DFT results

the Σ3 (112) twin boundary in B20 CoSi was studied in r²SCAN + Landauer transport (remark: this method missed its lab check on pure metals' clean boundaries; sensitive to the cell, as the crystal has few channels), where its specific resistance equals 38.3 fΩ m², its mean electron reflection probability equals 71.8 % and its Landauer conductance per area equals 0.01875 ×10¹⁵ S/m².

a junction of two fcc Rh(001) electrodes with 6.9 C atoms per nm² between them (bottom-to-top order, close-packed directions parallel) was studied in LAK + Landauer transport (remark: the same calculation in r2SCAN missed its lab check on sharp joins of pure metals; an idealized interface), where its specific resistance equals 0.187 fΩ m², its mean electron reflection probability equals 31.1 % and its Landauer conductance per area equals 1.659 ×10¹⁵ S/m².

the Σ3 (111)[1-10] symmetric tilt grain boundary in bcc Ta was studied in r²SCAN + Landauer transport (remark: this method missed its lab check; a lower structure may exist; may depend on the cell's size; may not be converged), where its specific resistance equals 0.991 fΩ m², its mean electron reflection probability equals 63.0 % and its Landauer conductance per area equals 0.6357 ×10¹⁵ S/m².

the Σ3 (11-1)/(-1-15)[1-10] asymmetric tilt grain boundary in L12 Al3Sc was studied in PBEsol + Landauer transport (remark: the same calculation in r2SCAN missed its lab check on pure metals' clean boundaries), where its specific resistance equals 2.11 fΩ m², its mean electron reflection probability (incident from the (11-1) grain) equals 52.8 %, its mean electron reflection probability (incident from the (-1-15) grain) equals 55.7 % and its Landauer conductance per area equals 0.2576 ×10¹⁵ S/m².

the Σ25 (710)[001] symmetric tilt grain boundary in rock-salt TiN was studied in PBEsol + Landauer transport (remark: the same calculation in r2SCAN missed its lab check on pure metals' clean boundaries), where its specific resistance equals 1.60 fΩ m², its mean electron reflection probability equals 64.6 % and its Landauer conductance per area equals 0.4039 ×10¹⁵ S/m².

Within LAK + Landauer transport, the fcc Ir(111) / one sheet of h-BN / fcc Ir(111) junction (listed from the bottom up, matched at 13:16:13 surface cells, strained by up to 1.2%, each crystal's close-packed rows turned from the last one's by 14° then 14°, the two leads twinned, taking the sheet's zigzag rows) (remark: the same calculation in r2SCAN missed its lab check on sharp joins of pure metals; an idealized interface) is found to have a specific resistance of 7.15 fΩ m², a mean electron reflection probability of 92.9 % and a Landauer conductance per area of 0.1300 ×10¹⁵ S/m².

the fcc-Rh(111)/melt-quenched-TaN/fcc-Rh(111) stack with a barrier of about 20 Å (lowest-energy pick from 3 small samples, bottom up, close-packed rows parallel, leads twinned with respect to each other) was studied in r²SCAN + Landauer transport (remark: this method missed its lab check on sharp joins of pure metals; a learned potential made the glass; it has moments that may be an artifact), where its specific resistance equals 8.52 fΩ m², its mean electron reflection probability equals 95.0 % and its Landauer conductance per area equals 0.1115 ×10¹⁵ S/m².

Within PBEsol + Landauer transport, the Σ31 (7-32)[11-2] symmetric tilt grain boundary in fcc Ir (remark: the same calculation in r2SCAN missed its lab check) is found to have a specific resistance of 0.491 fΩ m², a mean electron reflection probability of 50.1 % and a Landauer conductance per area of 1.021 ×10¹⁵ S/m².

Within LAK + Landauer transport, the hcp Ru(0001) / about 10 Å of melt-quenched Ti3SiN4 / hcp Ru(0001) junction (the lowest in energy of 3 small samples, listed from the bottom up, close-packed rows parallel) (remark: the same calculation in r2SCAN missed its lab check on sharp joins of pure metals; a learned potential made the glass) is found to have a specific resistance of 7.83 fΩ m², a mean electron reflection probability of 93.0 % and a Landauer conductance per area of 0.1187 ×10¹⁵ S/m².

Within LAK + Landauer transport, the Σ61 (650)[001] symmetric tilt grain boundary in fcc Al (remark: the same calculation in r2SCAN missed its lab check) is found to have a specific resistance of 0.262 fΩ m², a mean electron reflection probability of 26.0 % and a Landauer conductance per area of 0.9920 ×10¹⁵ S/m².

the interface between fcc Al(111) and CsCl-type IrAl(110) (stack given from the bottom up, 13/7 in-plane cell matching, maximum strain 1.1%, parallel close-packed rows) was studied in LAK + Landauer transport (remark: the same calculation in r2SCAN missed its lab check on sharp joins of pure metals; an idealized interface), where its specific resistance equals 4.87 fΩ m², its mean electron reflection probability (incident from the lower Al) equals 89.7 %, its mean electron reflection probability (incident from the upper IrAl) equals 47.9 % and its Landauer conductance per area equals 0.1413 ×10¹⁵ S/m².

Within PBEsol + Landauer transport, the Σ31 (7-32)[11-2] symmetric tilt grain boundary in CsCl-type RuAl (remark: the same calculation in r2SCAN missed its lab check on pure metals' clean boundaries) is found to have a specific resistance of 0.774 fΩ m², a mean electron reflection probability of 51.0 % and a Landauer conductance per area of 0.6589 ×10¹⁵ S/m².

Within LAK + Landauer transport, the Σ3 (552)/(112)[1-10] asymmetric tilt grain boundary in bcc Mo (remark: the same calculation in r2SCAN missed its lab check) is found to have a specific resistance of 0.918 fΩ m², a mean electron reflection probability (incident from the (552) grain) of 51.1 %, a mean electron reflection probability (incident from the (112) grain) of 51.6 % and a Landauer conductance per area of 0.5592 ×10¹⁵ S/m².

the Σ99 (771)[1-10] symmetric tilt grain boundary in fcc Ag was studied in r²SCAN + Landauer transport (remark: this method missed its lab check; a lower structure may exist; may depend on the cell's size; the boundary changed form in its last relaxation), where its specific resistance equals 0.163 fΩ m², its mean electron reflection probability equals 12.8 % and its Landauer conductance per area equals 0.7891 ×10¹⁵ S/m².

Within LAK + Landauer transport, the fcc Rh(111) / 4 atomic planes of hcp Ti(0001) / fcc Rh(111) junction (listed from the bottom up, matched at 16:13:16 surface cells, strained by up to 1%, each crystal's close-packed rows turned from the last one's by 14° then 14°, the two leads aligned) (remark: the same calculation in r2SCAN missed its lab check on sharp joins of pure metals; an idealized interface) is found to have a specific resistance of 2.81 fΩ m², a mean electron reflection probability of 86.2 % and a Landauer conductance per area of 0.3074 ×10¹⁵ S/m².

Within PBEsol + SOC + Landauer transport, the Σ41 (443)[1-10] symmetric tilt grain boundary in bcc W (remark: the same calculation in r2SCAN missed its lab check) is found to have a specific resistance of 1.78 fΩ m², a mean electron reflection probability of 58.4 % and a Landauer conductance per area of 0.3287 ×10¹⁵ S/m².

the CsCl-type IrAl(110) / C11b WSi2(110) junction (bottom-to-top order, 11:8 surface-cell match, maximum strain 1.9%, 13° twist between close-packed rows of successive crystals) was studied in LAK + Landauer transport (remark: the same calculation in r2SCAN missed its lab check on sharp joins of pure metals; an idealized interface; sensitive to the cell, as the crystal has few channels), where its specific resistance equals 24.9 fΩ m², its mean electron reflection probability (incident from the lower IrAl) equals 88.7 %, its mean electron reflection probability (incident from the upper WSi2) equals 74.0 % and its Landauer conductance per area equals 0.03273 ×10¹⁵ S/m².

the hcp Ru(0001) / δ-Ni2Si(010) junction (bottom-to-top order, 11:2 surface-cell match, maximum strain 1.8%, 1° twist between close-packed rows of successive crystals) was studied in LAK + Landauer transport (remark: the same calculation in r2SCAN missed its lab check on sharp joins of pure metals; an idealized interface), where its specific resistance equals 1.53 fΩ m², its mean electron reflection probability (incident from the lower Ru) equals 77.3 %, its mean electron reflection probability (incident from the upper Ni2Si) equals 41.0 % and its Landauer conductance per area equals 0.3865 ×10¹⁵ S/m².

the (213̄3) twin–matrix interface in MoP (structure type WC) was studied in r²SCAN + Landauer transport (remark: this method missed its lab check on pure metals' clean boundaries), where its specific resistance equals 2.26 fΩ m², its mean electron reflection probability equals 61.1 % and its Landauer conductance per area equals 0.2707 ×10¹⁵ S/m².

Within PBEsol + SOC + Landauer transport, the Σ3 (552)/(112)[11̄0] asymmetric tilt grain boundary in CsCl-type IrAl (remark: the same calculation in r2SCAN missed its lab check on pure metals' clean boundaries; may not be converged) is found to have a specific resistance of 7.03 fΩ m², a mean electron reflection probability of 68.3 % and a Landauer conductance per area of 0.09728 ×10¹⁵ S/m².

Within LAK + Landauer transport, the asymmetric 56° grain boundary (-1 1 -10)/(1 0 1) in C11b WSi2 (remark: the same calculation in r2SCAN missed its lab check on pure metals' clean boundaries; a lower structure may exist; sensitive to the cell, as the crystal has few channels) is found to have a specific resistance of 15.2 fΩ m², a mean electron reflection probability (incident from the (-1 1 -10) grain) of 68.3 %, a mean electron reflection probability (incident from the (1 0 1) grain) of 68.0 % and a Landauer conductance per area of 0.04480 ×10¹⁵ S/m².

the CsCl-type RhAl(110) / 4 atomic planes of rock-salt TiN(001) / CsCl-type RhAl(110) junction (bottom-up layer order, 7:10:7 surface meshes in the common cell, largest strain 1%, in-plane misorientation of close-packed rows 9° between layers 1 and 2 and 9° between layers 2 and 3) was studied in r²SCAN + Landauer transport (remark: this method missed its lab check on sharp joins of pure metals; an idealized interface), where its specific resistance equals 6.69 fΩ m², its mean electron reflection probability equals 73.0 % and its Landauer conductance per area equals 0.1091 ×10¹⁵ S/m².

the CsCl-type RuAl(110) / 4 atomic planes of hcp Ti(0001) / CsCl-type RuAl(110) junction (bottom-up layer order, 6:10:6 surface meshes in the common cell, largest strain 1.1%, in-plane misorientation of close-packed rows 19° between layers 1 and 2 and 19° between layers 2 and 3) was studied in r²SCAN + Landauer transport (remark: this method missed its lab check on sharp joins of pure metals; an idealized interface), where its specific resistance equals 3.71 fΩ m², its mean electron reflection probability equals 83.5 % and its Landauer conductance per area equals 0.2252 ×10¹⁵ S/m².

the N-terminated rock-salt TaN(111) / C54 TiSi2(001) junction (listed from the bottom up, matched at 7:3 surface cells, strained by up to 0.3%, each crystal's close-packed rows turned from the last one's by 18°, with a the shortest axis and c the longest) was studied in LAK + Landauer transport (remark: the same calculation in r2SCAN missed its lab check on sharp joins of pure metals; an idealized interface), where its specific resistance equals 3.52 fΩ m², its mean electron reflection probability (incident from the lower TaN) equals 87.5 %, its mean electron reflection probability (incident from the upper TiSi2) equals 61.3 % and its Landauer conductance per area equals 0.2110 ×10¹⁵ S/m².